According to DFT-r2SCAN, LaCuS$_{2}$ in #14 has an elastic stiffness constant C$_{44}$ of 42.2 GPa, an elastic stiffness constant C$_{55}$ of 35.8 GPa, an elastic stiffness constant C$_{66}$ of 50.7 GPa, an elastic stiffness constant C$_{15}$ of 3.2 GPa, an elastic stiffness constant C$_{25}$ of -4.4 GPa and an elastic stiffness constant C$_{35}$ of -4.0 GPa.
At the r2SCAN+U level, MgZn$_{2}$V$_{3}$O$_{8}$ in #12 shows an elastic stiffness constant C$_{11}$ of 275 GPa, an elastic stiffness constant C$_{12}$ of 131 GPa, an elastic stiffness constant C$_{13}$ of 112 GPa, an elastic stiffness constant C$_{22}$ of 277 GPa, an elastic stiffness constant C$_{23}$ of 129 GPa and an elastic stiffness constant C$_{33}$ of 313 GPa.
According to r2SCAN+U, K$_{2}$CeAlSi$_{4}$O$_{12}$ in #15 has an elastic stiffness constant C$_{11}$ of 86.0 GPa, an elastic stiffness constant C$_{12}$ of 27.2 GPa, an elastic stiffness constant C$_{13}$ of 35.8 GPa, an elastic stiffness constant C$_{22}$ of 76.9 GPa, an elastic stiffness constant C$_{23}$ of 23.4 GPa and an elastic stiffness constant C$_{33}$ of 101 GPa.
According to DFT-r2SCAN, DyCoSi$_{2}$ in #63 has an elastic stiffness constant C$_{44}$ of 82.1 GPa, an elastic stiffness constant C$_{55}$ of 51.6 GPa and an elastic stiffness constant C$_{66}$ of 71.1 GPa.
At the DFT-r2SCAN level, RbAg$_{3}$Se$_{2}$ in #12 shows an elastic stiffness constant C$_{44}$ of 12.8 GPa, an elastic stiffness constant C$_{55}$ of 12.7 GPa, an elastic stiffness constant C$_{66}$ of 10.1 GPa, an elastic stiffness constant C$_{15}$ of -3.8 GPa, an elastic stiffness constant C$_{25}$ of 3.4 GPa and an elastic stiffness constant C$_{35}$ of 2.6 GPa.
At the r2SCAN+U level, BaMn2V2O8 in I41/acd shows an elastic stiffness constant C$_{11}$ of 138 GPa, an elastic stiffness constant C$_{12}$ of 73.8 GPa, an elastic stiffness constant C$_{13}$ of 55.5 GPa, an elastic stiffness constant C$_{33}$ of 126 GPa, an elastic stiffness constant C$_{44}$ of 45.5 GPa and an elastic stiffness constant C$_{66}$ of 40.4 GPa.
According to DFT-r2SCAN, Sr$_{4}$Ca$_{3}$Rh$_{2}$ in #12 has an elastic stiffness constant C$_{46}$ of -1.7 GPa.
At the DFT-r2SCAN level, Y$_{4}$GaAl$_{12}$ in #229 shows an elastic stiffness constant C$_{11}$ of 91.8 GPa, an elastic stiffness constant C$_{12}$ of 64.5 GPa and an elastic stiffness constant C$_{44}$ of 41.7 GPa.
At the r2SCAN+rVV10 level, C11H12OS2 in P-1 shows an elastic stiffness constant C$_{44}$ of 5.4 GPa, an elastic stiffness constant C$_{55}$ of 8.8 GPa, an elastic stiffness constant C$_{66}$ of 8.7 GPa, an elastic stiffness constant C$_{14}$ of -4.6 GPa, an elastic stiffness constant C$_{15}$ of -5.5 GPa and an elastic stiffness constant C$_{16}$ of 5.7 GPa.
At the DFT-r2SCAN level, AgCrTeO$_{6}$ in #9 shows an elastic stiffness constant C$_{44}$ of 28.3 GPa, an elastic stiffness constant C$_{55}$ of 25.3 GPa, an elastic stiffness constant C$_{66}$ of 47.8 GPa, an elastic stiffness constant C$_{15}$ of 9.1 GPa, an elastic stiffness constant C$_{25}$ of 1.6 GPa and an elastic stiffness constant C$_{35}$ of 8.9 GPa.
At the DFT-r2SCAN level, EuMgNiH$_{4}$ in #198 shows an elastic stiffness constant C$_{11}$ of 94.3 GPa, an elastic stiffness constant C$_{12}$ of 34.3 GPa and an elastic stiffness constant C$_{44}$ of 36.4 GPa.
According to DFT-r2SCAN, Er$_{2}$Os$_{3}$Ga$_{10}$ in #127 has an elastic stiffness constant C$_{11}$ of 264 GPa, an elastic stiffness constant C$_{12}$ of 69.9 GPa, an elastic stiffness constant C$_{13}$ of 101 GPa, an elastic stiffness constant C$_{33}$ of 217 GPa, an elastic stiffness constant C$_{44}$ of 103 GPa and an elastic stiffness constant C$_{66}$ of 80.2 GPa.
According to DFT-r2SCAN, Ru3Al2Si3 in P-1 has an elastic stiffness constant C$_{11}$ of 343 GPa, an elastic stiffness constant C$_{12}$ of 127 GPa, an elastic stiffness constant C$_{13}$ of 118 GPa, an elastic stiffness constant C$_{22}$ of 337 GPa, an elastic stiffness constant C$_{23}$ of 128 GPa and an elastic stiffness constant C$_{33}$ of 360 GPa.
According to DFT-r2SCAN, Ca4Au5Si2 in P2/m has an elastic stiffness constant C$_{44}$ of 37.1 GPa, an elastic stiffness constant C$_{55}$ of 20.3 GPa, an elastic stiffness constant C$_{66}$ of 30.0 GPa, an elastic stiffness constant C$_{15}$ of 27.4 GPa, an elastic stiffness constant C$_{25}$ of -0.5 GPa and an elastic stiffness constant C$_{35}$ of 2.1 GPa.
According to r2SCAN+rVV10, CuSb$_{2}$F$_{12}$ in #2 has an elastic stiffness constant C$_{44}$ of 13.4 GPa, an elastic stiffness constant C$_{55}$ of 22.1 GPa, an elastic stiffness constant C$_{66}$ of 14.9 GPa, an elastic stiffness constant C$_{14}$ of -0.2 GPa, an elastic stiffness constant C$_{15}$ of -1.3 GPa and an elastic stiffness constant C$_{16}$ of -1.6 GPa.
According to DFT-r2SCAN, AgTeF6 in P-31c has an elastic stiffness constant C$_{11}$ of 9.6 GPa, an elastic stiffness constant C$_{12}$ of 0.1 GPa, an elastic stiffness constant C$_{13}$ of 6.0 GPa, an elastic stiffness constant C$_{33}$ of 25.9 GPa, an elastic stiffness constant C$_{44}$ of 15.1 GPa and an elastic stiffness constant C$_{15}$ of -3.0 GPa.
At the DFT-r2SCAN level, Al$_{2}$GeS in #122 shows an elastic stiffness constant C$_{11}$ of 99.4 GPa, an elastic stiffness constant C$_{12}$ of 56.1 GPa, an elastic stiffness constant C$_{13}$ of 50.1 GPa, an elastic stiffness constant C$_{33}$ of 109 GPa, an elastic stiffness constant C$_{44}$ of 49.0 GPa and an elastic stiffness constant C$_{66}$ of 54.1 GPa.
At the DFT-r2SCAN level, YHfAs$_{2}$ in #166 shows an elastic stiffness constant C$_{11}$ of 191 GPa, an elastic stiffness constant C$_{12}$ of 52.4 GPa, an elastic stiffness constant C$_{13}$ of 74.3 GPa, an elastic stiffness constant C$_{33}$ of 171 GPa, an elastic stiffness constant C$_{44}$ of 89.8 GPa and an elastic stiffness constant C$_{14}$ of 30.3 GPa.
At the DFT-r2SCAN level, Co$_{3}$NiSi$_{4}$ in #146 shows an elastic stiffness constant C$_{15}$ of -1.1 GPa.
According to DFT-r2SCAN, Mg$_{2}$Zn$_{2}$Ga$_{7}$ in #12 has an elastic stiffness constant C$_{46}$ of -4.7 GPa.
According to DFT-r2SCAN, GdCu$_{2}$ in #74 has an elastic stiffness constant C$_{11}$ of 135 GPa, an elastic stiffness constant C$_{12}$ of 61.0 GPa, an elastic stiffness constant C$_{13}$ of 91.9 GPa, an elastic stiffness constant C$_{22}$ of 102 GPa, an elastic stiffness constant C$_{23}$ of 57.6 GPa and an elastic stiffness constant C$_{33}$ of 118 GPa.
At the DFT-r2SCAN level, Cu3VSe4 in P-43m shows an elastic stiffness constant C$_{11}$ of 79.2 GPa, an elastic stiffness constant C$_{12}$ of 19.7 GPa and an elastic stiffness constant C$_{44}$ of 20.1 GPa.
According to r2SCAN+rVV10, CaIn2Sb2 in P63/mmc has an elastic stiffness constant C$_{11}$ of 80.9 GPa, an elastic stiffness constant C$_{12}$ of 27.0 GPa, an elastic stiffness constant C$_{13}$ of 26.6 GPa, an elastic stiffness constant C$_{33}$ of 73.4 GPa and an elastic stiffness constant C$_{44}$ of 23.1 GPa.
At the DFT-r2SCAN level, YAg$_{2}$F$_{6}$ in #12 (remark: elastically unstable) shows an elastic stiffness constant C$_{44}$ of 13.3 GPa, an elastic stiffness constant C$_{55}$ of 34.6 GPa, an elastic stiffness constant C$_{66}$ of -1.6 GPa, an elastic stiffness constant C$_{15}$ of 7.1 GPa, an elastic stiffness constant C$_{25}$ of 9.7 GPa and an elastic stiffness constant C$_{35}$ of 2.0 GPa.